DFT results

Within RPBE, Cl diffusion along the Σ17 (530)[001] symmetric tilt grain boundary in bcc Mo (remark: the same calculation in r2SCAN missed its lab check) is found to have a ΔE_seg (reference: most stable solute site in bulk Mo, negative = segregation favored) of -1.76 eV.
Within RPBE, H diffusion along the coincidence interface of Mo(110) with Ta-terminated WC-type TaN(0001) (matched at 15:14 surface cells, rotated by 0.4°, TaN strained by 1.4% and -0.7%) (remark: the same calculation in r2SCAN missed its lab check; an idealized interface) is found to have a ΔE_seg (reference: most stable solute site in bulk Mo, negative = segregation favored) of -0.76 eV.